Computed values

Compound, Symmetry, Method, C44 [GPa], Poisson's ratio (Hill), Longitudinal wave velocity of the polycrystalline aggregate [km s⁻¹], Transverse elastic wave velocity in the polycrystal [km s⁻¹], Debye temperature from elastic constants [K]
Zr4AsN2S, "P-6m2, hexagonal", MACE-MPA-0 (machine-learned potential), 100.1, 0.268, 6.267, 3.530, 466.9